DFT results

Q: What does DFT (PBEsol) give for Mo_6/GaN(10-10) (clean surface) (not reacted with the substrate) (remark: the same calculation in r2SCAN+rVV10 missed its lab check; a larger cell may hold a lower, longer shape; the program warned about an electronic state; the flat form isn't level)?
A: The energy of the heaped or upright form less the flat-lying form is 0.30 eV.

Q: What does HSE06+D3(BJ)//r²SCAN+rVV10 give for In_4/AlN(10-10) (clean surface) (not reacted with the substrate) (remark: the same calculation in r2SCAN+rVV10 missed its lab check)?
A: The energy of the heaped or upright form less the flat-lying form is 0.76 eV.

Q: What does DFT (PBEsol) give for a 2-atom Mo cluster on TiN(111), with a full layer of O in the places of the next N, and H on one O in three (not reacted with the substrate) (remark: the same calculation in r2SCAN+rVV10 missed its lab check; an idealized termination)?
A: The energy of the heaped or upright form less the flat-lying form is 0.43 eV.

Task: estimate the DFT (PBEsol) result for a 4-atom Pd cluster on a single sheet of h-BN (not reacted with the substrate) (remark: the same calculation in r2SCAN+rVV10 missed its lab check).
Answer: energy of the heaped or upright form less the flat-lying form -1.49 eV

Q: What does HSE06+D3(BJ)//r²SCAN+rVV10 give for a 6-atom W cluster on monolayer 1T-PtSe2 (unreacted with the surface) (remark: the same calculation in r2SCAN+rVV10 missed its lab check; a larger cell may hold a lower, longer shape; rests on an intact structure that is metastable against reacting with the surface; the program warned about an electronic state; the flat form isn't level)?
A: The energy of the heaped or upright form less the flat-lying form is -2.78 eV.

Q: What does r²SCAN+rVV10 give for a 3-atom Rh cluster on bare TaC(100) (unreacted with the surface) (remark: this method missed its lab check)?
A: The energy of the heaped or upright form less the flat-lying form is 1.97 eV.

Task: estimate the r²SCAN+rVV10 result for Ir_3/NiAl(110) (clean surface) (not reacted with the substrate) (remark: this method missed its lab check).
Answer: energy of the heaped or upright form less the flat-lying form 2.08 eV

Q: What does r²SCAN+rVV10 give for Ta_5/TiC(100) (clean surface) (not reacted with the substrate) (remark: this method missed its lab check; rests on an intact structure that is metastable against reacting with the surface)?
A: The energy of the heaped or upright form less the flat-lying form is 0.26 eV.

Task: estimate the r²SCAN+rVV10 result for a 5-atom Pt cluster on bare MgO(100) (unreacted with the surface) (remark: this method missed its lab check; the program warned about an electronic state; the flat form may be barely stable, or a saddle).
Answer: energy of the heaped or upright form less the flat-lying form -2.37 eV

Q: What does rev-vdW-DF2 give for W_2 cluster on the clean α-Al2O3(0001) surface (not reacted with the substrate) (remark: the same calculation in r2SCAN+rVV10 missed its lab check; the heaped form may be barely stable, or a saddle)?
A: The energy of the heaped or upright form less the flat-lying form is 1.27 eV.

Q: What does HSE06+D3(BJ)//r²SCAN+rVV10 give for a 4-atom Sb cluster on monolayer WSe2 (unreacted with the surface) (remark: the same calculation in r2SCAN+rVV10 missed its lab check)?
A: The energy of the heaped or upright form less the flat-lying form is -1.53 eV.

Task: estimate the DFT (PBEsol) result for a supported Pt_5 cluster on Ru(0001) with a quarter-monolayer (2×2) adlayer of hcp-site O (not reacted with the substrate) (remark: the same calculation in r2SCAN+rVV10 missed its lab check; a larger cell may hold a lower, longer shape; rests on an intact structure that is metastable against reacting with the surface).
Answer: energy of the heaped or upright form less the flat-lying form 0.48 eV

Q: What does r²SCAN+rVV10 give for a 6-atom iridium nucleus on the surface of monolayer MoS2 (not reacted with the substrate) (remark: this method missed its lab check)?
A: The energy of the heaped or upright form less the flat-lying form is -0.83 eV.

Task: estimate the HSE06+D3(BJ)//r²SCAN+rVV10 result for 2-atom Ag cluster on α-SiO2(101) (cristobalite) with a surface F density of 4.9 nm⁻² (not reacted with the substrate) (remark: the same calculation in r2SCAN+rVV10 missed its lab check).
Answer: energy of the heaped or upright form less the flat-lying form 0.01 eV

Q: What does r²SCAN+rVV10 give for Al5 cluster on Ir(111) (not reacted with the substrate) (remark: this method missed its lab check; a larger cell may hold a lower, longer shape)?
A: The energy of the heaped or upright form less the flat-lying form is 1.68 eV.

Task: estimate the DFT (PBEsol) result for a 6-atom magnesium nucleus on the clean distorted cubic TaN(100) surface (not reacted with the substrate) (remark: the same calculation in r2SCAN+rVV10 missed its lab check; a larger cell may hold a lower, longer shape; the heaped form may be barely stable, or a saddle; a soft, vacancy-free slab, unlike the real crystal).
Answer: energy of the heaped or upright form less the flat-lying form 1.03 eV

Q: What does rev-vdW-DF2 give for Pt_6 on Si(111):CH3, one CH3 per outermost Si atom (not reacted with the substrate) (remark: the same calculation in r2SCAN+rVV10 missed its lab check; may include a change of the surface itself; a larger cell may hold a lower, longer shape; rests on an intact structure that is metastable against reacting with the surface)?
A: The energy of the heaped or upright form less the flat-lying form is -0.17 eV.

Q: What does DFT (PBEsol) give for In4 cluster on Al(111) (not reacted with the substrate) (remark: the same calculation in r2SCAN+rVV10 missed its lab check; a larger cell may hold a lower, longer shape)?
A: The energy of the heaped or upright form less the flat-lying form is 0.53 eV.

Q: What does r²SCAN+rVV10 give for a 5-atom Ru cluster on bare α-MoO3(010) (unreacted with the surface) (remark: this method missed its lab check; may include a change of the surface itself; an atom lies within the surface)?
A: The energy of the heaped or upright form less the flat-lying form is 0.13 eV.

Task: estimate the r²SCAN+rVV10 result for a 6-atom Al cluster on Ag(111) (unreacted with the surface) (remark: this method missed its lab check).
Answer: energy of the heaped or upright form less the flat-lying form 0.62 eV

Q: What does DFT (PBEsol) give for a 6-atom Ti cluster on Cu(100) (unreacted with the surface) (remark: the same calculation in r2SCAN+rVV10 missed its lab check; a larger cell may hold a lower, longer shape; rests on an intact structure that is metastable against reacting with the surface; its magnetic state differs between methods)?
A: The energy of the heaped or upright form less the flat-lying form is 0.25 eV.

Task: estimate the DFT (PBEsol) result for a 4-atom Ir nanocluster on a bare rutile TiO2(110) support (not reacted with the substrate) (remark: the same calculation in r2SCAN+rVV10 missed its lab check; depends on the slab's thickness).
Answer: energy of the heaped or upright form less the flat-lying form 0.02 eV

Q: What does r²SCAN+rVV10 give for a cluster of 6 Ni atoms on the clean β-Si3N4(0001) surface (not reacted with the substrate) (remark: this method missed its lab check; the surface is metastable, as it has a lower form)?
A: The energy of the heaped or upright form less the flat-lying form is 0.75 eV.

Q: What does r²SCAN+rVV10 give for Mo6 cluster on W(110) (not reacted with the substrate) (remark: this method missed its lab check; the program warned about an electronic state)?
A: The energy of the heaped or upright form less the flat-lying form is 2.05 eV.